Computed values

According to r2SCAN meta-GGA, ZnCd3Si4As8 (C2) has a CBM effective mass of 0.10 m₀.

At the DFT-LDA level, a sheet of Ga4Se3S (Cm) (1 layer) shows a CBM effective mass of 0.18 m₀.

According to r2SCAN meta-GGA, TiSn3O8 (Immm) has a CBM effective mass of 1.22 m₀.

According to vdW-DF, RbAg3Se2 (P-3m1) (remark: doubtful: it relaxed to a cell whose proportions differ from the given one's by over 8%) has a CBM effective mass of 0.42 m₀.